transition-state theory on ωB97M-V//r2SCAN+rVV10 gives the reaction OH* + BuPO3H2 → O2P(OH)Bu* + H2O (BuPO3H2 = butylphosphonic acid) on methylated amorphous SiO2 (a model of SiOCH), with 2.8 Si-CH3 and 1.4 OH per nm² (1.45 nm² cell, gas at 10 Pa) (remark: r2SCAN+rVV10 missed its lab check on sticking probabilities; one patch of a glass that a learned potential made; the slab may have a lower form) an Arrhenius activation energy of the reaction from the adsorbed state at 250 °C of 0.79 eV, a log10 of the first-order rate constant for reaction of the adsorbed species, in s⁻¹, at 250 °C of 4.1, a log10(k_rev/s⁻¹) at 250 °C of 7.7 and a log10 of the reactive sticking probability at 250 °C of -3.8.